DFT results

At the r2SCAN level, HgLi3 in I4/mmm (remark: doubtful) shows a DOS near EF (about ±0.2 eV) of 0.395 states/eV per atom.
According to rSCAN, Ta2Ag in P-3m1 (cell parameters taken from Mo2Ag) has a DOS near EF (about ±0.2 eV) of 0.917 states/eV per atom and an avg. Fermi velocity vF of 4.015 10⁵ m/s.
According to r²SCAN+rVV10, Hf2ZrSe3Te3 in P3m1 (-1% biaxial strain parallel to (0001)) has a DOS near EF (about ±0.2 eV) of 0.199 states/eV per atom.
According to SCAN, SiSn in Cm (remark: doubtful) has a DOS near EF (about ±0.2 eV) of 0.034 states/eV per atom.
At the PBE+D3(BJ) level, MoReS4 in Cm (-1.2% uniaxial strain along [010]) shows a DOS near EF (about ±0.2 eV) of 0.424 states/eV per atom, a strain energy per atom of 1.288 meV/atom and a uniaxial normal stress (compression negative) of -2.064 GPa.
At the PBE level, PbMnS3 in P63mc (remark: doubtful) shows a DOS near EF (about ±0.2 eV) of 0.178 states/eV per atom and a spin polarization near EF of -26.32 %.
At the LDA level, Si-II shows a DOS near EF (about ±0.2 eV) of 0.354 states/eV per atom and an avg. Fermi velocity vF of 12.67 10⁵ m/s.
According to PBE, SnIn2Se4 in I-4m2 has a DOS near EF (about ±0.2 eV) of 0.286 states/eV per atom.
According to PBEsol, HfNiGeSi in Pm (+1.2% biaxial strain parallel to (001)) has a DOS near EF (about ±0.2 eV) of 0.531 states/eV per atom and an average in-plane normal stress (+ tensile, − compressive) of 1.964 GPa.
According to WC, AuZn2 in Fm-3m (cell parameters taken from AuAl2) has a DOS near EF (about ±0.2 eV) of 0.360 states/eV per atom and an avg. Fermi velocity vF of 11.38 10⁵ m/s.
At the PBEsol level, NiAl2 in I4/mmm shows a DOS near EF (about ±0.2 eV) of 0.268 states/eV per atom and an avg. Fermi velocity vF of 7.866 10⁵ m/s.
At the r2SCAN level, HfTi2NbN4 in P2/m shows a DOS near EF (about ±0.2 eV) of 0.415 states/eV per atom.
According to PBEsol, ZrHfC2 in P4/mmm (cell parameters taken from ZrTiC2) has a DOS near EF (about ±0.2 eV) of 0.140 states/eV per atom.
At the LDA level, Au3CuSn4 in P2/m (uniaxial [001] strain of -3%, laterally clamped) shows a DOS near EF (about ±0.2 eV) of 0.308 states/eV per atom, a strain energy per atom of 8.685 meV/atom and a uniaxial normal stress (compression negative) of -4.709 GPa.
At the PBE level, HfNi5 in F-43m shows a DOS near EF (about ±0.2 eV) of 1.133 states/eV per atom.
At the LDA level, B2 VMn shows a DOS near EF (about ±0.2 eV) of 0.355 states/eV per atom and an avg. Fermi velocity vF of 5.345 10⁵ m/s.
At the r2SCAN level, RhCuAl2 in P4mm (+2% biaxial strain parallel to (001)) shows a DOS near EF (about ±0.2 eV) of 0.438 states/eV per atom and an avg. Fermi velocity vF of 4.983 10⁵ m/s.
According to r²SCAN+D3(BJ), TaMoC2 in P4/mmm has a DOS near EF (about ±0.2 eV) of 0.443 states/eV per atom.
According to r2SCAN, D022 TaAl3 in I4/mmm (+1% uniaxial strain along [110]) has a DOS near EF (about ±0.2 eV) of 0.135 states/eV per atom, a strain energy per atom of 1.521 meV/atom and a uniaxial normal stress (compression negative) of 3.061 GPa.
According to PBE, Ti4AlN5 in R-3m has a DOS near EF (about ±0.2 eV) of 0.322 states/eV per atom.
At the PBE level, CoCu in C2/m shows a DOS near EF (about ±0.2 eV) of 0.851 states/eV per atom, an avg. Fermi velocity vF of 3.089 10⁵ m/s, a spin polarization near EF of -60.92 % and a largest local magnetic moment (spin contribution) of 1.694 μ_B.
According to PBE, Fe2CoMn in R3m (-0.5% biaxial strain parallel to (0001)) (remark: doubtful) has a DOS near EF (about ±0.2 eV) of 1.431 states/eV per atom, an avg. Fermi velocity vF of 2.471 10⁵ m/s, a spin polarization near EF of -5.79 %, a largest local magnetic moment (spin contribution) of 2.155 μ_B, a strain energy per atom of 0.818 meV/atom and an average in-plane normal stress (+ tensile, − compressive) of -1.956 GPa.
At the PBE+D3(BJ) level, TiCl2 in P-3m1 shows a DOS near EF (about ±0.2 eV) of 0.660 states/eV per atom and a spin polarization near EF of 14.80 %.
According to PBEsol+SOC, W6PtAl in Pm-3 has a DOS near EF (about ±0.2 eV) of 0.435 states/eV per atom.